## monoclinic cesium copper cobalt fluoride CsCuCoF6 (10-1) surface in C2/c
r2SCAN results
surface energy: 0.52 J/m2

## orthorhombic KN3Si2 in Cmc2_1
r2SCAN results
formation energy: -1.11 eV/atom

## orthorhombic calcium vanadium oxide CaV2O5 in Pmmn
r2SCAN results
largest atomic moment: 0.70 μB
magnetisation: 0.00 T
lead of parallel spins over the best other order: -19 meV per magnetic atom

## rhombohedral ordered GeTe0.5Se0.5 in R-3m
r²SCAN+rVV10 results
net magnetic moment: 0.00 μB/atom